Simulation summary

LAK on r²SCAN geometries gives a Ga atom (bonded to 4 O at 1.77 to 1.93 Å) in reduced-density amorphous InGaZnO4 (ρ = 5.24 g cm⁻³) (defect-free, quenched sample 1) (remark: such values missed their lab check; a learned potential made the glass; the sign means little, as η is near 1) a ⁷¹Ga C_Q of 22.3 MHz.
CCSD(T)-corrected RPA+rSE//r²SCAN+rVV10 predicts that AlMe2Cl adsorbed on α-cristobalite SiO2(101) with 4.9 NH2 per nm² (coverage 0.61 per nm², intact) (remark: not checked against measurements; counts from the monomer, though the vapour can be largely dimers; the surface is metastable, as it has a lower form) has an adsorption energy E_ads (negative = exothermic) of -1.72 eV.